Calculated properties

crystal	symmetry	case	theory	remark	result
ordered WSe₁.₅Te₀.₅	Pm, no. 6	ultrathin sheet, 1 layer	HSE12s	-	calculated smallest direct gap 0.474 eV
As₃BGa₄Sb₂	R3m, no. 160	-	MACE-MPA-0 (machine-learned potential)	-	shear modulus (Hill average) 30.98 GPa; Young's modulus (Hill average) 79.79 GPa; elastic constant C11 108.7 GPa; elastic constant C12 40.98 GPa; elastic constant C13 35.49 GPa; elastic constant C33 122.7 GPa
Rh-Pd-Ga compound Rh₄PdGa₅	P4/mmm, no. 123	(101) face, 11.6 Å film	mBEEF	doubtful: it includes the strain energy of another functional's geometry	surface energy 1.9 J/m²
LaGaAl	P63/mmc	In substituting for Al, 1 in 8	HSE06	-	substitution energy 0.1 eV
Ta-Co-Al compound TaCo₄Al₃	I4/mmm, no. 139	Ga(Al) (site 2 of 2), 1 in 12	LDA	-	density of states within about 0.4 eV of the Fermi level 0.629 states/eV per atom; spin polarisation near the Fermi level 10.66 %; net spin moment of the cell 7.371 μB; largest spin moment on one atom 0.493 μB
barium iron cobalt phosphide BaFeCoP₂	I4̄m2, no. 119	Co(Fe)×, 25-atom cell, from the pure elements	vdW-DF	doubtful: it includes the strain energy of another functional's geometry	formation energy 0.0 eV
Ga₃In₃SeTe₅	Cm, no. 8	V(Ga)× (site 3 of 3), 36-atom cell	HSE06+D3(BJ)	-	calculated widest gap near the Fermi level 0.282 eV; calculated gap between filled and empty levels 0.000 eV
Sc3AsS2	P-3m1	Sb substituting for As, 1 in 4	LDA	-	density of states within about 0.4 eV of the Fermi level 0.465 states/eV per atom